tetragonal Al₃Ru₄B₂ in P4/mmm
functional: DFT-r2SCAN
bulk modulus: 241 GPa

AcGa3(BO3)4 in R32
functional: r2SCAN shifted to the HSE06 gap
refractive index at long wavelengths: 1.78
electronic permittivity: 3.18
refractive index at 589 nm: 1.80
birefringence at long wavelengths: 0.060
birefringence at 589 nm: 0.062
Abbe number: 67

KBaBiO4 in I4mm
functional: DFT-r2SCAN
electron mass (in the ab plane): 0.65 m_e
electron mass (along c): 0.97 m_e

monoclinic RbVBP₂O₉H in P2₁/c
functional: r2SCAN+U
other spins edge below the valence band top: 1.90 eV
other spins edge above the conduction band bottom: 1.29 eV